Calculated properties

At the r²SCAN+rVV10 level, SrAg2NpBr8 (P-1) shows a conduction-band effective mass at 7° from the c axis of 8.6 mₑ, a m$_e$* (19° from [1$\bar{1}$0]) of 21 mₑ and a m$_e$* (16° from [110]) of 43 mₑ.

At the DFT-r2SCAN level, Hf$_2$FeAl$_3$ (R$\bar{3}$m, #166) shows a density of states at the Fermi energy including spin-orbit interaction of 0.65 per eV per atom and a cohesive energy per atom with spin-orbit coupling (SOC) of 5.03 eV per atom.

According to r²SCAN+rVV10, C18H14ClNO4 (P-1) has a magnitude of the Cl quadrupole coupling constant of 64.6 MHz and a highest Cl NQR frequency of 32.3 MHz.

According to DFT-r2SCAN, Ba$_6$Mg$_7$ (R$\bar{3}$m, #166) has a closest Mg–Mg contact distance of 3.22 Å, a Ba–Mg nearest-neighbor distance of 3.74 Å and a closest Ba–Ba contact distance of 3.87 Å.

At the DFT-r2SCAN level, Ca$_{11}$Pd$_4$In$_9$ (Cmmm, #65) shows a Ca–Pd nearest-neighbor distance of 2.91 Å, a Pd–In nearest-neighbor distance of 3.00 Å, a closest In–In contact distance of 3.03 Å and a Ca–In nearest-neighbor distance of 3.24 Å.

At the r²SCAN+U level, Ca3LaV4O12 (Pm) shows a stiffness coefficient c$_{46}$ of 3.0 GPa.

According to r²SCAN+rVV10 shifted to the HSE06 gap, C4H4N6O2 (P21/c) has a n at 589 nm along the indicatrix axis 15° from the crystallographic c axis of 1.62, a refractive index at 589 nm in a direction 15° from the a axis of 1.97 and a n (E ∥ b, λ = 589 nm) of 2.04.

According to r²SCAN+rVV10, C$_{11}$H$_8$O$_3$ (C2/c, #15) has an E$_f$ of -0.15 eV per atom.

According to DFT-r2SCAN, AgCu$_2$TiS$_4$ (I$\bar{4}$2m, #121) has a maximum ρλ over the transport axes of 37.9 ×10⁻¹⁶ Ω m² and a degree of transport spin polarisation of -59 %.

At the DFT-r2SCAN level, NiRh$_2$In$_3$ (P$\bar{3}$m1, #164) shows a stiffness coefficient c$_{11}$ of 245 GPa, a stiffness coefficient c$_{12}$ of 125 GPa, a stiffness coefficient c$_{13}$ of 106 GPa, a stiffness coefficient c$_{33}$ of 261 GPa, a stiffness coefficient c$_{44}$ of 33.6 GPa and a stiffness coefficient c$_{14}$ of 27.9 GPa.

According to r²SCAN+rVV10, CsBr$_2$F (P4/mmm, #123) has a Pugh's ratio B/G of 3.04, a v$_l$ of 2.75 km/s, a transverse acoustic velocity of 1.31 km/s, a mean sound speed of 1.48 km/s, a Debye temperature of 138 K and an amorphous limit of the lattice thermal conductivity of 0.30 W/mK.

According to DFT-r2SCAN, YPtZn$_3$ (Cmcm, #63) has a maximum ρλ over the transport axes of 13.0 ×10⁻¹⁶ Ω m².

At the r²SCAN+U level, Ba3CeFe2O8 (P-3m1) shows a Ba 5p PDOS per atom integrated over occupied states of 5.9, an occupied Ba 5p band center relative to the valence band maximum of -11.41 eV, a Ce 5d PDOS per atom integrated over occupied states of 1.6, an occupied Ce 5d band center relative to the valence band maximum of -3.22 eV, a Ce 4f PDOS per atom integrated over occupied states of 0.9 and an occupied Ce 4f band center relative to the valence band maximum of -1.70 eV.

At the DFT-HSE06 level, Na2AgCaF6 (P1) shows a size of the largest magnetic moment inside any silver atomic sphere of 0.64 Bohr magnetons.

At the r²SCAN+rVV10 level, C$_{13}$H$_{18}$N$_2$O$_4$ (P$\bar{1}$, #2) shows a H–O nearest-neighbor distance of 0.98 Å, a C–H nearest-neighbor distance of 1.09 Å, a closest N–N contact distance of 1.13 Å, a C–O nearest-neighbor distance of 1.21 Å, a C–N nearest-neighbor distance of 1.30 Å and a closest C–C contact distance of 1.45 Å.

At the DFT-r2SCAN level, Zr$_8$C$_4$ON$_3$ (R$\bar{3}$m, #166) shows a Zr 4d PDOS per atom integrated over occupied states of 2.6, a Zr 4d-band center vs. E$_F$ (occupied states) of -3.95 eV, a C 2p PDOS per atom integrated over occupied states of 3.3, a C 2p-band center vs. E$_F$ (occupied states) of -3.48 eV, an O 2p PDOS per atom integrated over occupied states of 5.0 and an O 2p-band center vs. E$_F$ (occupied states) of -6.64 eV.

At the DFT-HSE06 level, BaPuTiO$_6$ (P$\bar{3}$1c, #163) shows a computed band gap of 2.59 eV.

According to DFT-r2SCAN, MnRu$_5$Ir$_6$ (Cmmm, #65) has a Mn 3d contribution to N(E$_F$) in states per eV per Mn atom of 0.57, a Ru 4d contribution to N(E$_F$) in states per eV per Ru atom of 1.04 and an Ir 5d contribution to N(E$_F$) in states per eV per Ir atom of 0.68.

At the r²SCAN+rVV10 level, Sr$_2$Sb$_2$S$_5$ (P2$_1$/c, #14) shows a stiffness coefficient c$_{46}$ of -1.8 GPa.

At the r²SCAN+U+rVV10 level, CuNpCl5 (C2/c, No. 15) shows an energy above the convex hull of 48 meV atom⁻¹, a density of 4.04 g cm⁻³ and a formation energy per atom including spin-orbit coupling of -1.669 eV per atom.

According to DFT-r2SCAN, Mg$_3$Pt$_2$ (Immm, #71) has a Pt 5d contribution to N(E$_F$) in states per eV per Pt atom of 0.13.

According to DFT-r2SCAN, K$_2$CrTe$_3$O$_{12}$ (C2/m, #12) has a density-of-states mass of conduction electrons of 2.1 mₑ, a N$_C$ (300 K) of 7.8e+19 cm⁻³, an energy distance to the next-lowest conduction band with the same spin orientation of 1.35 eV, a m$_h$ of 4.9 mₑ, a density of states effective mass of holes of 4.7 mₑ and an effective DOS N$_v$ (T = 300 K) of 2.6e+20 cm⁻³.

At the r²SCAN+U level, Sr(VO)$_2$(PO$_4$)$_2$ (Fdd2, #43) shows a ⟨V$_{Bader}$⟩(Sr) of 16.2 Å³, a ⟨V$_{Bader}$⟩(V) of 7.3 Å³, a ⟨V$_{Bader}$⟩(P) of 2.7 Å³ and a ⟨V$_{Bader}$⟩(O) of 13.6 Å³.

According to r²SCAN+rVV10, LiUI$_4$ (C2/m, #12) has an average volume per atom of 38.9 Å^3/atom.